the RuCp2–O2–H2 thermal Ru ALD process on Ru(0001) (doses: 10 Pa for 2 s then 100 Pa for 10 s then 100 Pa for 10 s, with 5 s purges) was studied in a mean-field microkinetic model on optB88-vdW//rev-vdW-DF2 (worse than guessing on published processes) (remark: this model missed its lab check; the model has no sink for the precursor's carbon, so any that stays limits growth; no growth of Ru, with solid RuO2 favoured; that may be false, as this functional puts deposition too far uphill), where its net Ru GPC at 100 °C equals 0.00 atoms/nm².